Simulation summary

We ran transition-state theory on rev-vdW-DF2//r²SCAN+rVV10 (no better than guessing on published processes) on the initial uptake of tetrakis(dimethylamido)zirconium with no inhibitor on ruthenium native-oxide model, a disordered RuO2 layer on Ru(0001) with an OH density of 3.8 per nm², against amorphous SiO2 with an OH density of 4.1 per nm² (precursor supplied at 10 Pa) (remark: this method missed its lab check on sticking probabilities; first steps on ideal surfaces, not a film's selectivity; one patch of a glass that a learned potential made; the slab has a lower form; this approach missed its lab check on selectivity; uptake on SiO2 may be too high; uptake on oxidised Ru may be too high) and found that its log10 of the uptake rate on oxidised Ru over that on SiO2 at 150 °C is 0.0, its log10 of the uptake rate on oxidised Ru over that on SiO2 at 250 °C is 0.0 and its log10 of the uptake rate on oxidised Ru over that on SiO2 at 350 °C is 0.0.